DFT results

diplatinum silicide (Pt₂Si) (I4/mmm, #139), Re on the Si site, on 1 of 8 sublattice sites | PBEsol | average DOS within approximately ±0.4 eV of the Fermi level 0.389 states/eV per atom | spin polarisation near the Fermi level 15.86 % | total magnetization of the cell 1.771 Bohr magnetons | maximum local spin moment 1.175 Bohr magnetons
Ge₃SeTe₂ (P3m1, #156), (112̄0) face, 8.2 Å slab | LDA (remark: doubtful: it includes the strain energy of another functional's geometry) | specific surface energy 0.45 J m⁻²
InGaAlP₃ (Cmc2₁, #36), (110) face, 7.7 Å slab | HSE06 | EA 3.46 eV
MgCd₂ZnTe₄ (Cm, #8) | PBEsol | mean atomic volume 32.4 Å^3/atom
InGa₂BAs₄ (Cm, #8), (010) face, 9.8 Å slab | HSE03 | calculated energy band gap 1.07 eV
CaLaAl₂Si₂ (P3̄m1, #164), Zr on the Ca site, on 1 of 4 sublattice sites | HSE06 | average DOS within approximately ±0.4 eV of the Fermi level 0.277 states/eV per atom
MoRhCo₂ (P3m1, #156), (112̄0) face, 8.0 Å slab | PBEsol | average DOS within approximately ±0.2 eV of the Fermi level 1.318 states/eV per atom | spin polarisation near the Fermi level -27.53 % | maximum local spin moment 1.930 Bohr magnetons
Rh₄PtAl₅ (P4/mmm, #123), (110) face, 8.3 Å slab | HISS | calculated energy band gap 0.00 eV
ZrAg4, (001) film, about 14 Å thick ({110} on the underlying cubic axes), with Au for the outermost Ag | MS0 | average DOS within approximately ±0.2 eV of the Fermi level 0.413 states/eV per atom
Sc₂Co₃Ga (R3̄m, #166), neutral Ga vacancy, 24-atom supercell, referenced to the pure elements | PBEsol | ΔEf 3.03 eV
Ca₂CrTaO₆ (C2/m, #12) | r²SCAN (remark: not the ground state) | maximum local spin moment 2.511 Bohr magnetons
TiPdSi (P6̄2m, #189), (101̄0) face, 14.7 Å slab | r2SCAN+SOC | workfunction 4.43 eV
CsKCuBrCl₆ (I4̄m2, #119) | PBEsol | ω_max(Γ) of the simulation cell 370.2 1/cm
Ba₃Sr₃BiSb₂Cl₃ (Cm, #8) | LAK (remark: doubtful) | CBM effective mass 0.45 m0
V3Mo2Rh (P4/mmm), (101) surface, 8.6 Å film | PET-OMat-S (machine-learned potential) | specific surface energy 2.67 J m⁻²
Ca₂Au₄Ga₃Sn (P4̄m2, #115), neutral Ca vacancy, 30 atoms per supercell | AM05 | average DOS within approximately ±0.4 eV of the Fermi level 0.399 states/eV per atom
TaTi2Nb12 (I4/m) | SevenNet-0 (machine-learned potential) | Hill shear modulus 8.05 GPa | Hill-averaged Young's modulus 23.75 GPa | c11 183.2 GPa | c12 163.2 GPa | c13 149.1 GPa | c33 198.5 GPa
Hf₆Ta₄Ga₅Ge (C2/m, #12), near configuration | HSE06 (remark: doubtful: it includes the strain energy of another functional's geometry) | pairwise interaction energy ΔE_int (positive = repulsive) 0.041 eV
In₃P₂As (Cc, #9), (010) face, 18.9 Å slab | MVS | calculated energy band gap 1.77 eV
enargite-type Cu₃SbS₄, Te on the Cu site (site 1 of 2), on 1 of 12 sublattice sites | r²SCAN | average DOS within approximately ±0.4 eV of the Fermi level 0.384 states/eV per atom
YCu₆Ga₆ (C2/m, #12) | HSE06 | average DOS within approximately ±0.4 eV of the Fermi level 0.205 states/eV per atom
FeNiB₂ (P2₁/m, #11), (010) face, 6.0 Å slab | PBEsol | specific surface energy 3.26 J m⁻²
NbPt, film with its surfaces parallel to the (100) planes, ~9 Å thick, outermost Nb replaced by Ti | SCAN+rVV10 | average DOS within approximately ±0.2 eV of the Fermi level 1.247 states/eV per atom
YTa₂N₄ (Cmcm, #63), O on the N site (next to 3 Ta and 2 Y), on 1 of 24 sublattice sites | PBEsol | average DOS within approximately ±0.4 eV of the Fermi level 0.184 states/eV per atom
PtGeSb (P21/c), (001) surface, 11.7 Å film | r²SCAN | calculated energy band gap 0.00 eV
SrAgSi (I4̄m2, #119), neutral N interstitial, 30 atoms per supercell | r²SCAN | average DOS within approximately ±0.4 eV of the Fermi level 0.478 states/eV per atom
MgSbSe₂I (C2/m, #12), (010) face, 6.1 Å slab | r²SCAN | specific surface energy 0.52 J m⁻²
NiAs-type SnCu (P6₃/mmc, #194), Mo on the Sn site, on 1 of 16 sublattice sites | MACE-MPA-0 (machine-learned potential) | substitution energy E_sub 2.54 eV
KHgTlTe (F-43m) | r²SCAN | hole effective mass (harmonic mean over directions) 1.064 m0
Cd2Ge2PBi3 (C2) | PBEsol | mean atomic volume 30.6 Å^3/atom
Y2MnSe2S2 (Imma) | PBEsol+DMFT | largest long-lived d-shell local moment in the paramagnetic state 4.759 Bohr magnetons | largest instantaneous d-electron local moment 4.785 Bohr magnetons
Li₂TeCl₆ (P3̄1m, #162), neutral Cl vacancy, 27-atom supercell, referenced to the pure elements | LDA (remark: doubtful: it includes the strain energy of another functional's geometry) | ΔEf 2.28 eV